When Ba/Ta co-substituted Pca2₁ HfO2 (Ba on 6.25% of cation sites, Ta on 12.5% of cation sites) (stress-free, one quasi-random Hf26Ta4Ba2O64 cell) is calculated with r2SCAN+rVV10 (remark: not checked against measurements), the unit-cell edge length a is 5.269 Å, the lattice parameter b is 5.061 Å and the lattice parameter c is 5.069 Å.

When a shorted capacitor of polar (Pca21) Hf0.5Zr0.5O2 (001) between O-ended RuO2(100) electrodes (8 cation planes thick, ordered alloy, rutile RuO2 strained to fit the film, abrupt single-domain model, polarization counted from cubic fluorite, with 1/2 O added and 1/2 H added for each outermost cation at its top interface, polarized away from the top interface, at the interface that the polarization points away from) is calculated with r2SCAN+rVV10 (remark: not checked against measurements; the film became distorted at an interface; the film reconstructed here), the areal density of O-H bonds is 3.8 per nm², the shortest length of O-H bonds is 0.98 Å and the mean length of O-H bonds is 0.99 Å.

When an additional silver atom in the amorphous HfSiO4 matrix (mean over cells' lowest sites) is calculated with r2SCAN (remark: not checked against measurements; a learned potential made the glass), the ε(2+/+) − E_v is 0.09 eV and the ε(+/-) − E_v is 3.52 eV.

We ran r2SCAN on HSE06 geometries on Ge on the Si site next to S on the O site in α-quartz silica (P3221) (charge +1, spin 1/2, about C1 symmetry, nucleus: O with 2 Si at 1.62 to 1.63 Å, 3.04 Å from the atom with the most spin) and found that its ¹⁷O quadrupolar coupling constant C_Q is -4.97 MHz and its spin density integrated over the atom's Voronoi cell is 0.037 electrons.

We ran r2SCAN+rVV10 on the band of the antisymmetric deformation of CH3 bonded to C (one mode per cell) at the reacting site before the step Et* + H* → C2H6 (earlier: C2H6 dissociates at a bond to H) on clean Mo(110) surface (1.1 nm² cell) (remark: not checked against measurements) and found that its I_IR per cell (E ⊥ surface) is 0.0 km/mol.

When Y/Nb co-substituted Pca2₁ HfO2 (Y on 6.25% of cation sites, Nb on 6.25% of cation sites) ((001) film at 0% biaxial strain, one quasi-random Hf28Y2Nb2O64 cell, uniform polarization reversal through the tetragonal structure) is calculated with r2SCAN+rVV10 (remark: not checked against measurements), the switching barrier E_b is 67.4 meV per formula unit, the ΔE(reversed − initial), same dopant site occupancy is -3.2 meV per formula unit and the half of the polarisation reversal 2P_s along the c-axis is 53.6 μC/cm2.

When an ordered alloy with As on 1 of 16 Ge sites in Ge (Fd-3m) (neutral Ge15As cell of symmetry F-43m, in shear on (111) along [11-2], other stresses relaxed) is calculated with r2SCAN, the separation of the neighboring germanium atoms pulled apart most when sheared to 17.5% strain is 2.503 Å, the separation of the neighboring germanium atoms pulled apart most when sheared to 21% strain is 2.511 Å, the separation of the neighboring germanium atoms pulled apart most when sheared to 24.5% strain is 2.519 Å, the separation of the neighboring germanium atoms pulled apart most when sheared to 28% strain is 2.528 Å, the separation of the neighboring germanium atoms pulled apart most when sheared to 31.5% strain is 2.538 Å and the separation of the neighboring germanium atoms pulled apart most when sheared to 33.2% strain is 2.543 Å.

We ran ωB97X-D3(BJ) on the reactant complex of the gas-phase ligand exchange NbH3Cp2 + AlCl3 → NbH3CpCl + AlCpCl2 (singlet) and found that its S − S(separated reactants) at 298 K and 1 bar is -170.6 J/(mol K), its r(Nb–Al) for the extra bond linking the two reactants is 3.22 Å, its MBO(Nb–Al) for the additional bond between reactants 1 and 2 is 0.30, its r(H–Al) for the extra bond linking the two reactants is 1.68 Å, its MBO(H–Al) for the additional bond between reactants 1 and 2 is 0.36 and its net Hirshfeld charge on the first reactant moiety is 0.37 e.